{"formula": "isolated F adatom on Nb(110)", "xc": "r2SCAN+rVV10", "nearest-neighbour distance to Nb at the preferred adsorption site [angstrom]": 2.22, "adsorption height at the most stable site, measured from the clean surface's topmost atom [angstrom]": 1.40, "atoms-in-molecules (AIM) charge at the lowest-energy site [e]": -0.80, "adatom local spin magnetic moment, magnitude, by Hirshfeld analysis at the energetically most favorable site [Bohr magnetons]": 0.00}